- ZrNb2P (Cmcm, no. 63): r²SCAN average interband ε₂ between 800 and 2500 nm 33